Simulation summary

| formula | symmetry | case | functional | remark | result | measured |
|---|---|---|---|---|---|---|
| Y3Sc2Zr3N8 | R-3m | - | r²SCAN | - | bulk modulus 215 GPa | - |
| perovskite CrSmO₃ | - | - | r²SCAN | 4f moments left out | magnetic moment per atom 0.00 μ_B/atom | - |
| Bi16RhGe16Te47 | P1 | - | r2SCAN+rVV10 | - | calculated density 6.61 g/cc; ΔE vs. competing phases 39 meV per atom; cohesive energy of the solid 3.03 eV/atom; DOS(EF) 0.13 per eV per atom | - |
| NiZr₆₃ | Im3̄m | treated as non-magnetic | r²SCAN | - | calculated VBM–CBM gap 0.00 eV | - |
| Ba3SiO5 | I4/mcm | (101) surface | band alignment in G0W0 (on r2SCAN's bands) | about 2.0 eV less on a face of like energy | G₀W₀ ionisation potential (IP) 5.66 eV; depth of the G0W0 conduction band minimum below the vacuum level at the most stable surface -0.03 eV | - |
| La₂Ge₅ | Cmmm | - | r2SCAN+rVV10 | - | magnetic moment per atom 0.00 μ_B/atom | - |
| GaHf₂C | P6₃/mmc | - | PBEsol | - | V/N 15.9 A^3/atom | - |
| sphalerite ZnTe | - | - | HSE06 with spin-orbit coupling where it matters, averaged at 300 K, over all directions | - | average hole effective mass (HSE06) 0.45 m_e | hole mass = 0.6 m_e (zinc blende, single value) |